Crystal	Case	Functional	Remark	Result
clean Ru(0001) surface after uptake of 5.3 Cl atoms/nm²	0.76 nm² slab cell	r2SCAN+rVV10	-	q_Ru from Bader analysis before modification, averaged over surface Ru that will bond to 1 added Cl -0.06 e; mean QTAIM (Bader) atomic charge of surface Ru in the modified surface, 1 added Cl attached 0.12 e; avg. Ru-Ru back bond length, surface before modification, intact bonds, surface Ru with 1 added Cl 2.656 Å; d_bb(Ru–Ru), mean over intact back bonds, after modification, surface Ru bonded to 1 added Cl 2.654 Å
an adlayer of atomic I on Si-terminated NbSi2(10-12)	1.53 nm² cell	r2SCAN+rVV10//rev-vdW-DF2	not checked against measurements; the surface itself rearranges; at best metastable in rev-vdW-DF2	average formation energy per adsorbate at a coverage of 8.5 nm⁻², relative to gas-phase I2 -1.15 eV